First-principles data

formula & symmetry & system & observed & functional & remark & highest-frequency Γ mode without LO–TO splitting [cm^-1] \\
\hline
P1 Pt5 Zn1 & P4/mmm & - & - & HSEsol & without LO-TO splitting & 359 \\
S1 Se4 Te1 Zr3 & Cm & - & - & r2SCAN+rVV10 & without LO-TO splitting & 293 \\
Cd3 Se2 Te1 & P3m1 & - & - & PET-OMat-S (machine-learned potential) & without LO-TO splitting & 179 \\
As3 Au4 Ba2 Ca2 P1 & Cm & 1 GPa & - & PET-MAD-S 1.6 (machine-learned potential) & without LO-TO splitting & 251 \\
In7 Zn2 & P$\bar{3}$1m & - & - & HSE12s & without LO-TO splitting & 131 \\
F6 Ga1 V1 & R$\bar{3}$ & biaxially strained by +0.75% in the (0001) plane & - & HSE12s & without LO-TO splitting & 692 \\
paramontroseite VO2 & Pnma & -1% biaxial strain in the (001) plane & unstrained VO2 (low-temperature phase, P21/c): highest zone-centre phonon = 710 cm⁻¹ (infrared-active, E perpendicular to a_m, infrared spectroscopy) & r2SCAN meta-GGA & without LO-TO splitting & 620 \\
Br2 K1 & C2/m & biaxially strained by +4.5% in the (100) plane & - & HSE06 hybrid DFT & without LO-TO splitting & 197 \\
Ge1 Si5 Sn2 & Cmm2 & - & - & HSE06 hybrid DFT & without LO-TO splitting & 466 \\
Cd3 Se7 Zn4 & R3 & - & - & PET-OMat-S (machine-learned potential) & without LO-TO splitting & 200 \\
CsCl-type RuSi & Pm-3m & +1.12% shear strain between [110] and [001] & - & r2SCAN meta-GGA & without LO-TO splitting & 249 \\
HfTi2SiO8 & Cmm2 & at 4.5 GPa & - & DFT (PBEsol) & without LO-TO splitting & 847 \\
CaSnAs2O8 & C2/m & - & - & r2SCAN meta-GGA & without LO-TO splitting & 946 \\
Mg1 Se4 Sn3 & Cmmm & - & - & r2SCAN meta-GGA & without LO-TO splitting & 192 \\
Nb3 Ni1 Pd2 Ti6 & Cmmm & under +3.38% shear between [100] and [001] & - & PET-OMat-S (machine-learned potential) & without LO-TO splitting & 253 \\
L12 Fe$_{3}$Pt & - & (111) in-plane biaxial strain of +3%, no out-of-plane cell relaxation & - & r2SCAN meta-GGA & without LO-TO splitting & 250 \\